DFT results

trigonal rubidium indium bismuth hydride (RbInBiH) (space group No. 156); r²SCAN+rVV10 (remark: doubtful: the gap is so narrow that the bands may be inverted); mh* (harmonic average over directions) 0.068 m_e
tetragonal Pd-Cu-Sn compound Pd2CuSn (space group No. 123); r²SCAN; E_form -0.36 eV/atom
tetragonal Ru-Al compound RuAl2 (space group No. 139), -0.5% [001] uniaxial strain; PBEsol+DMFT; largest screened d-shell local moment in the paramagnetic phase 0.054 μB; max. instantaneous d moment 1.382 μB; quasiparticle mass enhancement 1.096
Ti4C5 (space group I4/m); optB88-vdW (remark: doubtful: it includes the strain energy of another functional's geometry); E_form -0.23 eV/atom
tetragonal Mg-Cd-Al compound Mg6CdAl (space group No. 123); HSEsol; average volume per atom 21.0 Å³ per atom
orthorhombic Pd-Co-Cu compound PdCoCu4 (space group No. 47); r²SCAN; electronic DOS in a window of about ±0.2 eV centered on the Fermi energy 0.451 states/eV per atom; spin polarization P close to the Fermi level -30.09 %; maximum local spin moment 1.804 μB
orthorhombic Pt-Cu-Ag-Ga compound Pt8Cu3AgGa4 (space group No. 71); r²SCAN; electronic DOS in a window of about ±0.4 eV centered on the Fermi energy 0.249 states/eV per atom
cubic Ca-Pb compound CaPb3 (space group No. 221); PBEsol; calculated band-gap energy 0.00 eV; vs measured: band gap = 0 eV (L1_2, a metal, no gap)
cadmium telluride (CdTe); GLLB-SC; conduction-band effective mass 0.08 m_e; vs measured: electron mass = 0.11 m_e (density-of-states)
monoclinic La-Pt-Au compound LaPtAu2 (space group No. 15), +2.4% [100] uniaxial strain, lateral dimensions fixed; r²SCAN; calculated band-gap energy 0.00 eV
tetragonal gadolinium tin oxide (GdSnO) (space group No. 129); r²SCAN; E_form -2.31 eV/atom
SrCa2Ga4O9 (space group R32); r²SCAN; E_form -2.44 eV/atom